- GaInO4Zn (R3m), interstitial Ag: DD-RSH-CAM (remark: further charges may be stable) photoluminescence linewidth at 300 K for recombination of a conduction-band electron with the defect in charge state +2 0.69 eV
- CaAl2Si2-type As2BaCd2 (P-3m1), As monovacancy, at the defect's most favorable μ limit: r2SCAN+rVV10 with HSE06 band edges (remark: further charges may be stable) ΔHf (EF = E_VBM + Eg/2) 1.42 eV
- Ag2Ba(0001) surface (P6/mmm), top layer half a layer of Ba, then 2 Ag: r²SCAN surface energy γ 0.70 J/m²
- Li3S4TiTl (P-43m), Ti monovacancy, at the defect's most favorable μ limit: r2SCAN+rVV10 with HSE06 band edges (remark: further charges may be stable) ΔHf (EF = E_VBM + Eg/2) 1.57 eV
- O6Rh2Sr(10-11) surface (P-31m), top layer 2 O, then Rh, from the bulk band edges: HSE06 ionisation energy 6.56 eV
- TlDySe2 (R-3m), Tl vacancy: r2SCAN+rVV10 with HSE06 band edges (remark: 4f levels left out) acceptor ionization energy (0/-) 0.01 eV, acceptor level (0/-) below Ec 1.69 eV
- β-N4Si3 (P63/m), complex formed by a Hf-on-Si substitution and interstitial O: r²SCAN (remark: the host may rearrange around O_i(-2)) pair binding energy (Hf_Si× + O_i′′ ⇌ (Hf_Si-O_i)′′, energy released on pairing) 1.31 eV
- Ir4Ge5 (P-4c2), (100) surface, ending in Ge over Ge and Ge, from the bulk band edges: HSE06 ionisation energy 4.61 eV
- Cs2F6MnNa(001) surface (C2/m), top layer half a layer of Na, then Cs and, on the other side, top layer half a layer of Na, then F: r2SCAN+U γ_avg 0.44 J/m², height of occupied surface states above the valence-band maximum (VBM) 0.41 eV, empty surface state depth below EC 0.13 eV, tensile surface stress averaged over both faces and all in-plane directions 0.0 N/m
- BN (P63/mmc): r2SCAN+rVV10 geometric thickness of one layer (without vdW radii) 0 angstrom, relaxation strain of the exfoliated layer 0.0 %, interlayer distance in the bulk crystal 3.26 angstrom, distance of closest approach between atoms of different layers 3.26 angstrom
- Ge3SSc5(0001) surface (P63/mcm), top layer Sc2S, then Sc3Ge3 and, on the other side, top layer Sc3Ge3, then Sc2S: r²SCAN γ_avg 1.33 J/m², tensile surface stress averaged over both faces and all in-plane directions 0.5 N/m
- Ta4Co5As5 (I-4), C on As's site, site 8g at 0.09 0.21 0.75: r2SCAN with HSE06 band edges no-phonon line energy for hole trapping by the defect in charge state -1 1.09 eV, dFC (hole capture, initial charge state -1) 0.28 eV, average vibrational quantum for hole capture by a center of charge -1 26 meV, lower bound on the HR factor for hole capture at charge -1 10.8, classical hole capture barrier from the configuration coordinate diagram (initial charge -1) 0.59 eV, PL peak position for radiative hole capture by the -1 charge state 0.81 eV